C10H12Cl2CuO6 (C2/c) | r²SCAN+rVV10 | largest sphere-integrated spin magnetic moment 0.73 μ_B
SrAgSn (Pnma) | DFT (r2SCAN) | partial DOS of Sr 4d states at E_F per eV and Sr atom 0.49 | partial DOS of Ag 4d states at E_F per eV and Ag atom 0.095 | partial DOS of Sn 5s states at E_F per eV and Sn atom 0.026 | partial DOS of Sn 5p states at E_F per eV and Sn atom 0.90
BaAg5Ga7 (Imm2) | DFT (r2SCAN) | density of states at the Fermi level 0.25 per eV per atom
Ba2 Ca1 Sn2 (C2/m) | DFT (r2SCAN) | opaque-surface solar absorptance α_sol 57 % | T_vis of a 10 nm film 26 % | width of the photon-energy range with hyperbolic dispersion 0.00 eV | average imaginary part of the interband relative permittivity (800–2500 nm) 8.9
Sr2I3Cl (C2/m) | r²SCAN with spin–orbit coupling | SOC-induced valence-band spin splitting 0.00 meV | linear spin-splitting coefficient for holes 0.00 eV Å | magnitude of the conduction-band spin splitting 0.00 meV | conduction-band spin-splitting coefficient α 0.00 eV Å
C2 In3 Y7 (Cmmm) | DFT (r2SCAN) | density of states at the Fermi level 0.60 per eV per atom
Y3Ni8Pd (R3m) | DFT (r2SCAN) | ρ × λ (worst axis) 20.0 ×10⁻¹⁶ Ω m² | spin polarisation of the current 8 %
Ba2AmSbO6 (R-3) | DFT (r2SCAN) | Sb–O nearest-neighbor distance 2.00 Å | Am–O nearest-neighbor distance 2.31 Å | Ba–O nearest-neighbor distance 2.79 Å
Cs2CdI2Cl2 (I4/mmm) | r²SCAN+rVV10 shifted to the HSE06 gap | index of refraction at 589 nm for light polarized perpendicular to the c-axis 1.86 | RI at 589 nm (along c) 1.96
PdGeRuO6 (P42nm) | DFT (r2SCAN) | mean Bader basin volume V_Bader of Pd 10.8 Å³ | mean Bader basin volume V_Bader of Ge 6.2 Å³ | mean Bader basin volume V_Bader of Ru 10.4 Å³ | mean Bader basin volume V_Bader of O 10.7 Å³
B1 Ga2 Ru2 Y1 (P4/mmm) | DFT (r2SCAN) | mean Bader basin volume V_Bader of Y 15.6 Å³ | mean Bader basin volume V_Bader of Ru 17.8 Å³ | mean Bader basin volume V_Bader of Ga 16.7 Å³ | mean Bader basin volume V_Bader of B 9.1 Å³
Cr2Ni6Ir (Fmmm) | DFT (r2SCAN) | partial DOS of Cr 3d states at E_F per eV and Cr atom 1.07 | partial DOS of Ni 3d states at E_F per eV and Ni atom 1.18 | partial DOS of Ir 5d states at E_F per eV and Ir atom 1.37